First-principles data

formula; space group; system; method; E_vac − E_CBM [eV]
orthorhombic CdTlBr3; Pnma; (001) face, 7.6 Å thick layer; HSE06 hybrid DFT; 2.76